Simulation summary

Compound	Symmetry	Case	Method	Remark	Result
AlN	-	Y-on-Al substitution paired with a Mg-on-Al substitution, charge 0, spin 1/2, about Cs symmetry, nucleus: Y with 5 N at 2.14 to 2.81 Å, part of the defect, 2.17 Å from the atom with the most spin	HSE06	the isotropic part lacks core polarization	principal ⁸⁹Y hyperfine value (smallest in size) -9.79 MHz; principal ⁸⁹Y hyperfine value (middle in size) -10.8 MHz; principal ⁸⁹Y hyperfine value (largest in size) -50.0 MHz
CdTe (F-43m) with Cu on 3.12% of the Cd sites (4.5×10²⁰ cm⁻³)	-	periodic array of neutral dopants, at the undoped r2SCAN+rVV10 lattice, no spin-orbit coupling	r2SCAN	not checked against measurements	dopant scattering potential for holes (rms matrix element times cell volume, between states 0.48 Å⁻¹ apart and 0.18 eV from the band edge) 120 eV Å³
amorphous In-Ga-O with In:Ga = 1:2	-	In atom (neighbours O at 2.09, 2.10, 2.14, 2.18, 2.26 and 2.36 Å; nearest metal Ga at 2.92 Å), defect-free, quenched sample 8	r²SCAN ΔSCF	not checked against measurements; a learned potential made the glass	core-level In 3d binding-energy shift (relative to its element's mean in the defect-free film) -0.30 eV
(001)-oriented polar orthorhombic ZrO2 (space group Pca2_1) between short-circuited (110)-oriented tungsten electrodes	-	8 cation planes thick, bcc W strained to fit the film, abrupt single-domain model, polarization counted from cubic fluorite, with 1/2 O added and 1/2 H added for each outermost cation at its top interface, polarized toward the top interface, planes counted from the interface that the polarization points away from	r²SCAN+rVV10	not checked against measurements	density of states at the Fermi level in cation plane 1 0.11 per eV per cation; density of states at the Fermi level in cation plane 2 0.0068 per eV per cation; density of states at the Fermi level in cation plane 3 0.00034 per eV per cation; density of states at the Fermi level in cation plane 4 2.9e-05 per eV per cation; density of states at the Fermi level in cation plane 5 3.1e-05 per eV per cation; density of states at the Fermi level in cation plane 6 0.00044 per eV per cation
α-cristobalite SiO2(101) with 4.9 single silanols per nm²	-	band of the Si-O stretch of O bonded to Hf and Si (mixed with the Hf-O stretch of O bonded to Hf and Si; one mode per cell) at the reacting site before the step Hf-O-H* + TiCl4 → Hf-O-TiCl3* + HCl (earlier: HfCl4 binds at O-H and loses Cl as HCl, then H2O replaces the grafted group's Cl with OH, releasing HCl (three times)), 1.6 nm² cell	rev-vdW-DF2	not checked against measurements	infrared intensity (per cell, field normal to the surface) 440 km/mol
CdTe	#216	in uniaxial strain normal to (111), lateral lattice held	r2SCAN	-	true tensile stress (at 1.2% tensile strain) 0.79 GPa; true tensile stress (at 3% tensile strain) 1.93 GPa; true tensile stress (at 6% tensile strain) 3.64 GPa; true tensile stress (at 9% tensile strain) 5.04 GPa; true tensile stress (at 12% tensile strain) 5.96 GPa; true tensile stress (at 13.5% tensile strain) 6.08 GPa
oxygen interstitial close to the amorphous HfO2/amorphous In2O3 interface	-	1.0 Å into the amorphous In2O3 from interface 1, bonded to 1 Hf + 2 In at charge +2, bonded to 2 Hf + 2 In at charge -2, Fermi level at the VBM of amorphous In2O3, against O2 molecules	HISS	one site in one model; the defect moves or rebonds away from this site; not checked against measurements	formation energy (charge +2) -2.75 eV
wurtzite CdS (P63mc) with Br on 6.25% of the S sites (1.2×10²¹ cm⁻³)	-	periodic array of neutral dopants, at the undoped r2SCAN+rVV10 lattice, no spin-orbit coupling	TASK on r²SCAN geometries	not checked against measurements	calculated band gap of the undoped host 2.784 eV
the reaction MoCp(CO)2(NO)* → Mo(cyclo[CCHCHCHCH])(CO)2(NO)* + H* on Mo(321) precovered with 10.8 NH per nm²	-	1.67 nm² cell	harmonic transition-state theory on r²SCAN+rVV10//rev-vdW-DF2	the same calculation in rev-vdW-DF2 missed its lab check on clean surfaces' barriers; the barrier may be far too high, as the path may not begin at the reactant's lowest pose; may be too fast, as any rise to the separated fragments isn't counted	log10 of the reaction probability per collision from the gas (300 °C, if the layer doesn't block it) 0.0
SiMe2(NMe2)2 adsorbed on bare In0.5Ga0.5As(110)	-	coverage 0.69 per nm², intact	r²SCAN+rVV10	the alloy is an ordered stand-in	deformation energy of the surface 0.23 eV; deformation energy of the adsorbate 0.30 eV; interaction energy of the deformed adsorbate and surface -1.73 eV; nonlocal dispersion term of the adsorption energy -0.55 eV
perovskite-phase BaZrO3 with Sn occupying 2 of the Zr sites in 8 formula units	-	one quasi-random cell, stress-free, space group P4/mmm, pseudocubic axes a ≤ b ≤ c	r²SCAN+rVV10	this method missed its lab check; its symmetry isn't settled	soft-mode frequency along a 118 cm-1; soft-mode frequency along b 118 cm-1; soft-mode frequency along c 118 cm-1; soft-mode share of the ionic permittivity along a 0.42; soft-mode share of the ionic permittivity along b 0.42; soft-mode share of the ionic permittivity along c 0.46
InAl3As4	#215	Cu at an interstitial site, an ordered alloy	DD-RSH-CAM	a lower state may be missing; this method missed its lab check	highest stable charge 1 e; lowest stable charge 0.00 e
beta-Ga2O3	#12	Zr-on-Ga substitution paired with a Ca-on-Ga substitution, charge +1, spin 1/2, on the Ga site with 6 O at a mean 2.00 Å and the Ga site with 6 O at a mean 2.00 Å, about C1 symmetry, nucleus: Zr with 6 O at 1.96 to 2.18 Å, part of the defect, 5.15 Å from the atom with the most spin	DD-PBE0 on HSE06 geometries	the isotropic part lacks core polarization	axial ⁹¹Zr hyperfine coupling b (A∥ = a + 2b) -0.04 MHz
2H-WS2	#194	C-on-S substitution paired with a C-on-S substitution, 2H polytype, at the measured lattice, charge -1, D3h symmetry, local vibrational mode: the 2nd highest of 5, shared by the defect's C and C, 2-fold degenerate	PBEsol	-	harmonic wavenumber 680 cm-1
the reaction TiBr2* → TiBr* + Br* on Si/Ti-terminated C54-TiSi2(131) (axes a < b < c)	-	-	rev-vdW-DF2	this method puts whole depositions too far uphill	reaction energy (each species adsorbed separately) 0.76 eV
CH4 adsorbed on bare tetragonal SrTiO3(001) with SrO termination	-	coverage 0.83 per nm², intact	r²SCAN+rVV10	the real surface's reconstruction is left out	net Bader charge on the adsorbate -0.02 e; vacuum level shift on adsorption -0.03 eV
GaP (F-43m) with Cd on 6.25% of the Ga sites (1.5×10²¹ cm⁻³)	-	periodic array of neutral dopants, at the undoped r2SCAN lattice	r2SCAN	not checked against measurements	change from spin-orbit coupling in the Fermi level's depth in the band (undoped host with as many holes in rigid bands) 0.027 eV
defect complex of an oxygen vacancy and an added hydrogen atom near the a-Al2O3/a-SiO2 heterointerface	-	1.2 Å into the amorphous Al2O3 from interface 2	TASK	one site in one model; a metastable level in HSE06; the same calculation in HSE06 missed its lab check	transition level above valence band of amorphous Al2O3 (+1/0) 4.62 eV; transition level above valence band of amorphous Al2O3 (0/-1) 2.89 eV
amorphous indium gallium zinc oxide with an atomic ratio of In:Ga:Zn = 2:3:1	-	Ga atom (bonded to 5 O; 3.62 Å from the defect) at an O vacancy holding one H (charge -1; as H on metal; the missing O was bonded to 1 In, 2 Ga and 1 Zn; nearest metals In at 1.6 Å, Ga at 2.0 Å, Ga at 2.1 Å, Zn at 2.7 Å and Ga at 3.5 Å)	r2SCAN	not checked against measurements; a learned potential made the glass; it may ionize in a larger cell; metals trap two of the electrons, and in HSE06 such forms are almost never as stable as charge +1; without the cell's charged background, about 0.2 eV higher per unit of positive charge; with the core hole its sign may differ	initial-state Ga 1s binding-energy shift (relative to its element's mean in the defect-free film) -0.19 eV; initial-state Ga 1s binding-energy shift (relative to the same atom without the defect) 0.13 eV
amorphous indium gallium zinc oxide with an atomic ratio of In:Ga:Zn = 3:2:1	-	Ga atom (bonded to 4 O; 2.74 Å from the defect) at interstitial H (charge -1; as H on metal; nearest metals In at 1.8 Å, Zn at 2.1 Å, Ga at 2.7 Å, Zn at 3.1 Å and Ga at 3.5 Å)	HSE06 on r²SCAN geometries	such values missed their lab check; a learned potential made the glass; usually not the lowest form at this charge	quadrupole coupling C_Q of ⁷¹Ga 19.9 MHz
gaseous ZrCl4(C2H4)	-	name: tetrachloro(ethylene)zirconium	G0W0@ωB97X-D3(BJ)//ωB97X-D3(BJ)	not checked against measurements	binding energy of occupied level 1 (counted from the highest, with levels of like energy grouped) 11.1 eV; binding energy of occupied level 2 (counted from the highest, with levels of like energy grouped) 11.6 eV; binding energy of occupied level 3 (counted from the highest, with levels of like energy grouped) 11.9 eV; binding energy of occupied level 4 (counted from the highest, with levels of like energy grouped) 12.4 eV; binding energy of occupied level 5 (counted from the highest, with levels of like energy grouped) 12.8 eV; binding energy of occupied level 6 (counted from the highest, with levels of like energy grouped) 13.2 eV
Ge(100)-(2×1) surface with every surface dimer terminated by one Br per atom	-	etch step (*Ge)2(*GeBr)GeBr + Cl(g) → (*Ge)2GeBrCl + *GeBr• (Cl• breaking the Ge-Ge dimer bond), 1.28 nm² cell	r²SCAN+rVV10	-	Ge-Cl distance at the transition state (a bond that the reaction forms) 2.21 Å; Ge-Ge distance at the transition state (a bond that the reaction breaks) 2.81 Å; lower bound on the transition state's imaginary frequency 46 cm-1
amorphous In-Ga-Zn oxide (In:Ga:Zn = 2:1:3)	-	O atom (bonded to 2 In and 1 Zn; 2.73 Å from the defect) at interstitial H (charge -1; as H on metal; nearest metals In at 1.9 Å, In at 2.5 Å, In at 2.5 Å, Zn at 2.5 Å and Ga at 2.7 Å)	r2SCAN	not checked against measurements; a learned potential made the glass; usually not the lowest form at this charge; without the cell's charged background, about 0.2 eV higher per unit of positive charge; with the core hole its sign may differ	initial-state O 1s binding-energy shift (relative to its element's mean in the defect-free film) -0.78 eV; initial-state O 1s binding-energy shift (relative to the same atom without the defect) -0.39 eV
wurtzite CdSe (P6₃mc) in which Br replaces 6.25% of the Se atoms, a dopant density of 1.1×10²¹ cm⁻³	-	periodic array of neutral dopants, at the undoped r2SCAN+rVV10 lattice, no spin-orbit coupling	TASK on r²SCAN geometries	not checked against measurements	Fermi level above the conduction band edge 1.317 eV
anatase TiO2/GeO2 (001) superlattice	-	5 and 1 cation planes in turn, stress-free, space group I-4m2, the ideal anatase cell's axes a ≤ b	PBEsol on r²SCAN+rVV10 geometries	not checked against measurements	mean Born effective charge of Ti along a 6.43 e; mean Born effective charge of Ti along b 6.43 e; mean Born effective charge of Ti along c 5.44 e; mean Born effective charge of Ge along a 4.26 e; mean Born effective charge of Ge along b 4.26 e; mean Born effective charge of Ge along c 4.77 e
NbSi2	#180	vacancy-assisted W migration, on Nb's site, paired with a vacancy of Nb	optB86b-vdW on r²SCAN geometries	the same calculation in r2SCAN missed its lab check	activation energy of diffusion at a fixed vacancy concentration 4.99 eV
monoclinic HfO2	#14	Y-on-Hf substitution paired with a N-on-O substitution, charge +3, spin 1/2, on the O site with 3 Hf at a mean 2.08 Å, about C1 symmetry, nucleus: Hf with 7 O at 2.02 to 2.26 Å and 1 N at 2.58 Å, 2.58 Å from the atom with the most spin	HSE06	-	net spin on the atom (in its Voronoi cell) 0.001 electrons; net d spin on the atom (in its PAW sphere) -0.001 electrons
C substituting for O near the a-Al2O3/a-InGa3Zn2O8 interface	-	1.0 Å into the amorphous InGa3Zn2O8 from interface 1	r2SCAN	one site in one model; one charge is only metastable; the glass itself may hold the carrier; the same calculation in HSE06 missed its lab check	transition level above valence band of amorphous InGa3Zn2O8 (-1/-2) 1.96 eV
H interstitial in amorphous In-W-O (In:W = 14:1)	-	Fermi level at the conduction band minimum, against ½H2	HSE06 (relaxed in HSE06)	a learned potential made the glass; not checked against measurements; single trapped electrons weren't searched, and may be lower in hybrids; some of its traps are shallow in r2SCAN, and may ionise in a larger cell	standard deviation over sites of the formation energy (charge -1) 0.39 eV
CH2OH on (111)-oriented rhodium with a preadsorbed MeCp density of 1.9 × 10¹⁴ cm⁻²	-	1.57 nm² cell	optB88-vdW//rev-vdW-DF2	the same calculation in rev-vdW-DF2 missed its lab check on clean surfaces	formation energy (against CH4(g), H2O(g) and H2(g)) 0.96 eV
AlN (P63mc) with Se on 2.78% of the N sites (1.3×10²¹ cm⁻³)	-	periodic array of neutral dopants, at the undoped r2SCAN lattice, site symmetry m, no spin-orbit coupling	TASK on r²SCAN geometries	not checked against measurements; other states lie between the host-like edges	calculated change in the band gap on doping (between the host-like band edges) -0.057 eV
glassy HfSiO4	-	reaction Si-O + NH3 → Si-NH2 + H-O of one molecule with one Si-O bond, at one 1.62 Å bond picked as typical, with the attacked Si bonded to 4 O, and the leaving O to 2 Si at an angle of 133° to the bond	PBE0-D3(BJ) on r²SCAN+rVV10 geometries	barely checked against measurements; a learned potential made the glass; other bonds change too; probably about 0.2 eV too low, to judge by coupled cluster on molecules; the search is unsure in glasses with a metal; includes the molecule's move from another atom, where it may react more easily; a higher saddle may lie on the way; the search may have missed a lower form	activation barrier (from the molecule's lowest state beside the bond) 1.45 eV